First-principles data

compound; symmetry; case; functional; remark; result; experimental value
VPt12Pd3; P4/mmm; -; r2SCAN; -; "lattice constant a 3.912 Å; lattice constant c 15.70 Å"; -
MgSc2Ir; Fm-3m; -; PBEsol+SOC; -; "density of states within about 0.2 eV of the Fermi level 0.760 states/eV per atom; mean Fermi velocity 2.722 10⁵ m/s"; -
InAl7P4As4; Pm, #6; -; DD-r²SCANH; -; "calculated widest gap near the Fermi level 2.558 eV; calculated gap between filled and empty levels 2.558 eV"; -
Ba2SH2; P-3m1, #164; (10-11) face, d_slab = 10.2 Å; PBEsol; -; surface energy 0.71 J/m²; -
Ti4Ag5Au; Amm2, #38; -; PBEsol+DMFT; -; "largest lasting moment of a d shell in the paramagnet 0.616 μB; largest instantaneous moment of a d shell 1.782 μB; mass enhancement of the quasiparticles 1.561"; -
Cs2NbClI5; I4mm, #107; substitutional F on the Cl site, 1 out of 4; HISS; -; density of states within about 0.4 eV of the Fermi level 0.286 states/eV per atom; -
CoSn2; I4/mcm, #140; (101) face, d_slab = 8.2 Å; r²SCAN+rVV10; -; work function 4.44 eV; -
Ag2CdHg3Al2S8; C2, #5; -; PET-OMat-S (machine-learned potential); -; "shear modulus (Hill average) 12.52 GPa; Young's modulus (Hill average) 34.41 GPa; highest zone-centre vibration of the computed cell 395.4 cm⁻¹; energy of mixing from AgCd2AlS4 and AgHg2AlS4 in the Ama2 structure -1.486 meV/atom; Poisson's ratio (Hill average) 0.374; longitudinal speed of sound in a polycrystal 3.432 km/s"; -
CaAl2Si2-type BaMg2As2; -; (11-20) face, d_slab = 8.9 Å; PBEsol; -; surface energy 0.74 J/m²; -
LaTaN2O; Pmc21, #26; substitutional Zr on the La site (8-fold site), 1 out of 8; r²SCAN+D3(BJ); -; "calculated widest gap near the Fermi level 1.413 eV; calculated gap between filled and empty levels 0.000 eV"; undoped LaTaN2O (perovskite): optical gap = 2.0 eV (powder, from absorption onset wavelength, diffuse reflectance)
TaFeIrAl; I-4m2, #119; substitutional Zn on the Al site, 1 out of 8; r2SCAN; -; "density of states within about 0.4 eV of the Fermi level 0.395 states/eV per atom; net spin moment of the cell 0.000 μB; largest spin moment on one atom 1.900 μB"; -
hexagonal YGaO3; P63cm, #185; substitutional C on the Ga site, 1 out of 6; r²SCAN+rVV10; doubtful; "net spin moment of the cell 0.062 μB; largest spin moment on one atom 0.004 μB"; -
ordered Mg0.75Hg0.25S; Cmmm, #65; substitutional N on the S site (next to 2 Hg and 4 Mg), 1 out of 16; r2SCAN; doubtful; substitution energy 3.52 eV; -
ZrNbNi2Ge4; P4mm, #99; -; r²SCAN+rVV10; -; "density of states within about 0.4 eV of the Fermi level 0.444 states/eV per atom; spin polarisation near the Fermi level -15.33 %; largest spin moment on one atom 0.497 μB"; -
In2CdGa5Se6S2; R3m, #160; small pair separation; HSE06+D3(BJ); -; "calculated widest gap near the Fermi level 1.383 eV; calculated gap between filled and empty levels 1.383 eV"; -
BeCd4S5; I-4, #82; -; PET-OMAD-S+D3(BJ) (machine-learned potential); -; volume 21.4 Å³ per atom; -
Hf3CrAl2C2; P3m1, #156; neutral N interstitial defect, 32-atom simulation cell, with respect to the elemental phases; r2SCAN; -; formation energy -1.74 eV; -
HfZrCTe; P-3m1, #164; neutral Hf antisite on the Zr site, 32-atom simulation cell, with respect to the elemental phases; optB88-vdW; doubtful: it includes the strain energy of another functional's geometry; formation energy 0.12 eV; -
ScPd7Ga2; I4/mmm, #139; -; PBEsol; -; formation energy -0.66 eV per atom; -
KNaLiRhH6; F-43m, #216; -; r2SCAN; -; electron effective mass 0.64 electron masses; -
MgSc4Ag5; P4/mmm, #123; -; HSEsol; -; calculated band gap 0.00 eV; -
Ca2Cu3ZnGe4; P-4m2, #115; neutral Cu vacancy (5-fold site), periodic cell with 30 atoms; HSEsol; -; density of states within about 0.4 eV of the Fermi level 0.285 states/eV per atom; -
Cs2CdGeS4; I-4, #82; -; PBEsol; -; volume 29.7 Å³ per atom; -
MgTi2Mo; P4/mmm; (110) surface, 9.1 Å film; PET-OMAD-S (machine-learned potential); -; surface energy 1.69 J/m²; -
CoAsO4; Imma, #74; -; PBEsol; -; volume 10.5 Å³ per atom; -
Sn2S3; P21/m, #11; -; HSE06; -; calculated band gap 0.95 eV; Sn2S3 (Pnma): band gap = 1.09 eV
ordered TiGe0.5Si1.5; Pmm2, #25; (110) face, d_slab = 9.0 Å; HSE06; doubtful: it includes the strain energy of another functional's geometry; surface energy 1.59 J/m²; -
MgAu2Bi; P4/mmm, #123; -; PBEsol; -; formation energy -0.29 eV per atom; -
TiCoCu; P4/nmm, #129; substitutional Zn on the Cu site, 1 out of 8; PBEsol; doubtful; substitution energy -0.22 eV; -
ZrPd2O6; P-31m; Ag substituting for Pd, 1 in 6; SevenNet-0 (machine-learned potential); -; substitution energy 1.71 eV; -
CuH3NCl; I213, #199; substitutional Br on the Cl site, 1 out of 8; r²SCAN+D3(BJ)-ATM; -; substitution energy 0.36 eV; -
LiYMo3O8; P3m1, #156; neutral Mo vacancy, periodic cell with 26 atoms; HSE06; -; "mean outward shift of the defect site's first shell of neighbours 0.100 Å; largest shift of a host atom 0.534 Å"; -